First-principles data

Mo at the Σ9 (221)[1-10] symmetric tilt grain boundary in fcc Rh, substituting for Rh 2.4 Å from the boundary plane, one solute atom per 0.87 nm² by DFT-r2SCAN (remark: this method missed its lab check) => segregation energy ΔE_seg from a bulk Rh substitutional site (negative if bound) 0.22 eV
decomposition of surface-bound AlBr₂ to surface-bound AlBr and bromine adatom on W(110) by harmonic transition-state theory on rev-vdW-DF2 (remark: this method missed its lab check on barriers) => log10 of the backward rate constant in site⁻¹ s⁻¹ at 300 °C and unit coverages 9.3
HfZrO₄ (HZO) (Pc), complex of Al incorporated on the Hf sublattice and W incorporated on the Hf sublattice, polar orthorhombic phase, Hf and Zr in alternate (001) planes, charge -2, spin 3/2, about C1 symmetry, nucleus: Zr with 7 O at 2.05 to 2.29 Å, 3.42 Å from the atom with the most spin by DD-PBE0 on HSE06 geometries (remark: hardly checked against measurements for such a metal; the isotropic part is numerically unsure by about 3 MHz; the isotropic part lacks core polarization) => ⁹¹Zr Fermi contact term A_iso -3.86 MHz
freestanding (001)-oriented antipolar Pbca ZrO₂ thin film with a thickness of 6 cation layers, reference cell for hkl: 10.1 × 5.3 × 5.1 Å, O → NH substitutions per face: 2 per 53 Å² by r2SCAN+rVV10 (remark: not checked against measurements; sensitive to the arrangement of H; the k-mesh can miss a band edge) => E_vac − E_CBM(bulk) averaged over both faces 2.72 eV
SiH₂I₂* → SiHI₂* + H* reaction on tmm-precovered (2.1 tmm/nm²) RuSi(110) of CsCl type with Ru/Si termination, 0.97 nm² cell, tmm: trimethylenemethane by RPBE//rev-vdW-DF2 (remark: not checked against measurements; the surface itself rearranges; the layer rearranges into a higher form than its reference, and a lower one may exist; it may split as it lands) => energy of reaction with all species adsorbed separately -1.11 eV
anatase titania, Cr incorporated on the Ti sublattice, net charge +2, S = 1 spin state, roughly Cs-symmetric by r2SCAN on HSE06 geometries (remark: a lower, rearranged state exists; the ground state is unsure) => spin population summed over all Cr atoms 1.04 electrons, spin population summed over all O atoms 0.97 electrons, spin population summed over all Ti atoms -0.01 electrons
C₂H₂ on Al-terminated Ni₂Al₃(101̄1) by optB88-vdW//rev-vdW-DF2 (remark: the same calculation in rev-vdW-DF2 missed its lab check) => adsorption energy, with more negative values meaning stronger binding -2.95 eV, formation energy referenced to gas-phase CH₄ and H₂ 1.48 eV
the reactant complex of the gas-phase protolysis Sn(CH3O)3Cl + CH3OH → Sn(CH3O)4 + HCl, singlet by PW6B95-D3(BJ)//ωB97X-D3(BJ) (remark: not checked against measurements) => H(298 K) − ΣH(free reactants, 298 K) -44.8 kJ/mol
an As dangling bond (backed by two Ga and one As) near the interface of Al2O3 on As-terminated GaAs(001), 1.6 Å into the GaAs from interface 2, the lower As-terminated (001) face of GaAs against Al2O3, total charge 0, reaction: As-H + H2O → As-OH + H2 by DFT-r2SCAN (remark: one path at one site in one model; a route with other bond changes is lower; an end point may not be fully relaxed; more than one step, with one saddle converged; the path dips below its start; a lower spin state wasn't relaxed; only H's modes are counted, with one too many at the saddle; not checked against measurements) => ΔE_ZPE‡ (forward, H) -0.101 eV, change in forward barrier height due to zero-point energy, deuterated -0.071 eV, zero-point vibrational energy correction to the reverse activation barrier, ordinary hydrogen (¹H) -0.031 eV, zero-point contribution to the barrier of the back reaction with deuterium -0.022 eV, zero-point energy correction to the reaction energy, with hydrogen -0.070 eV, change in reaction energy due to zero-point energy, deuterated -0.049 eV
short-circuited TiN(111)/wz-Al₀.₆₇Sc₀.₃₃N(0001)/TiN(111) heterostructure with each electrode terminated by its Ti plane, 8 cation planes thick, ordered alloy with zigzag chains of the rarer cation, rock-salt TiN strained to fit the film, abrupt single-domain model, with Ru in place of the metal of the electrode's first plane at its top interface, polarized toward the top interface, planes counted from the interface that the polarization points away from by r2SCAN+rVV10 (remark: not checked against measurements; the electrode is strained by up to 5.6%) => avg. cation Bader charge, cation plane no. 1 2.14 e, avg. cation Bader charge, cation plane no. 2 2.23 e, avg. cation Bader charge, cation plane no. 3 2.23 e, avg. cation Bader charge, cation plane no. 4 2.22 e, avg. cation Bader charge, cation plane no. 5 2.22 e, avg. cation Bader charge, cation plane no. 6 2.23 e
zinc-blende boron arsenide, Sc incorporated on the B sublattice by DFT-HSE06 => minimum Sc–B interatomic distance in charge state +1 2.31 Å, distance of the Sc atom from the lattice site, charge +1 1.69 Å, minimum Sc–As interatomic distance in charge state 0 2.36 Å, distance of the Sc atom from the lattice site, charge 0 1.20 Å
amorphous Ga-Zn mixed oxide with a molar Ga-to-Zn ratio of 5:1, Ga atom (bonded to 5 O; 3.37 Å from the defect) at interstitial H (charge -1; as a hydroxyl; nearest metals Ga at 2.4 Å, Ga at 2.6 Å, Ga at 2.7 Å, Zn at 3.0 Å and Ga at 3.2 Å) by DFT-r2SCAN (remark: such values missed their lab check; a learned potential made the glass; metals trap two of the electrons) => NQCC C_Q for Ga-71 16.6 MHz, EFG asymmetry parameter η 0.84